DFT results

With r2SCAN meta-GGA, we obtain for the (001) surface of TaReC [P4/nmm] a γ$_{surf}$ of 1.90 J m⁻².

Calculations on the (11-20) surface of Sc3HfFePd3Sb4 [R3m] with r²SCAN+rVV10 yield a γ$_{surf}$ of 1.58 J m⁻².

Calculations on the (001) surface of Ca5P3 [Pnma] with r²SCAN+rVV10 yield a γ$_{surf}$ of 0.74 J m⁻².

With r2SCAN meta-GGA, we obtain for the (111) facet of beta-Mn-type Mo$_{3}$Al$_{2}$C a γ$_{surf}$ of 2.32 J m⁻².

Calculations on the (10$\bar{1}$4) facet of MnO (manganous oxide) [P6$_{3}$/mmc] with r²SCAN+U yield a γ$_{surf}$ of 1.12 J m⁻².

Calculations on the (100) facet of SbAs (antimony arsenide) [Pnma] with r²SCAN+rVV10 yield a γ$_{surf}$ of 0.25 J m⁻².

With r2SCAN meta-GGA, we obtain for the (100) surface of MgB2C2 [Pnnm] a γ$_{surf}$ of 1.51 J m⁻².

Calculations on the (210) facet of CaHgSn [Pnma] with r²SCAN+rVV10 yield a γ$_{surf}$ of 0.78 J m⁻².

Calculations on the (100) facet of Nb$_{12}$MoSn$_{3}$ [Pmmm] with r2SCAN meta-GGA yield a γ$_{surf}$ of 2.19 J m⁻².

Calculations on the (112) facet of CoIr [I4$_{1}$/amd] with r2SCAN meta-GGA yield a γ$_{surf}$ of 2.18 J m⁻².

Calculations on the (0001) surface of Hg3P2 [R-3m] with r²SCAN+rVV10 yield a γ$_{surf}$ of 0.23 J m⁻².

With r2SCAN meta-GGA, we obtain for the (101) facet of Au$_{2}$ZnGa$_{3}$ [P4/nmm] a γ$_{surf}$ of 0.77 J m⁻².